Computed values

CuF3 (R-3c), (10-10) in-plane biaxial strain of +1.2% by DFT (r2SCAN) → strain energy 0.972 meV atom⁻¹, mean in-plane normal stress in the tension-positive convention 1.213 GPa
ordered Ga0.75Al0.25N (P3m1), (0001) in-plane biaxial strain of +1.2% by DFT (LDA) → strain energy 4.209 meV atom⁻¹, mean in-plane normal stress in the tension-positive convention 5.322 GPa
RbMgTlF4 (I4mm), (001) in-plane biaxial strain of -2.4% by PET-OMat-S (machine-learned potential) → strain energy 5.796 meV atom⁻¹, mean in-plane normal stress in the tension-positive convention -2.357 GPa
Al2WO6 (P-31m), -3.6% biaxial strain in the (0001) plane by PET-OMat-S (machine-learned potential) → strain energy 37.77 meV atom⁻¹, mean in-plane normal stress in the tension-positive convention -18.15 GPa
TeSe2 (R-3m), (0001) in-plane biaxial strain of +2% by CHGNet 0.3.0+D3(BJ) (machine-learned potential) (remark: doubtful: it relaxed to a cell whose proportions differ from the given one's by over 8%) → strain energy 1.498 meV atom⁻¹, mean in-plane normal stress in the tension-positive convention 0.383 GPa
MgCdSi2P4 (I-4), -2.4% biaxial strain in the (001) plane by DFT (LDA) → strain energy 7.543 meV atom⁻¹, mean in-plane normal stress in the tension-positive convention -2.530 GPa
In2AlAsSb2 (I-4m2), +4.5% (001) biaxial strain, out-of-plane dimension fixed by PET-OMat-S (machine-learned potential) → strain energy 36.23 meV atom⁻¹, mean in-plane normal stress in the tension-positive convention 3.626 GPa
Cs2PdH4 (P42/mnm), +3.6% uniaxial strain along [001], other dimensions held by DFT (LDA) → strain energy 1.587 meV atom⁻¹, σ_uniaxial (tensile > 0) 0.664 GPa